A recoiling B atom in BN (hexagonal BN structure, bonded to 3 N, 192-atom cell at 0 K, at r2SCAN+rVV10's lattice, kicked about 3° off [11-20], 33° from pointing at a bonded neighbour, on a line that passes 0.1 Å from the B atom 2.5 Å ahead, one trajectory after a recoil of 81 eV) was studied in r2SCAN molecular dynamics, where its potential energy relative to the perfect crystal at 22.48 fs equals 54.26 eV, its potential energy relative to the perfect crystal at 34.98 fs equals 49.76 eV, its potential energy relative to the perfect crystal at 51.52 fs equals 48.87 eV, its potential energy relative to the perfect crystal at 76.46 fs equals 40.27 eV, its potential energy relative to the perfect crystal at 114.05 fs equals 34.95 eV and its potential energy relative to the perfect crystal at 170.71 fs equals 25.97 eV.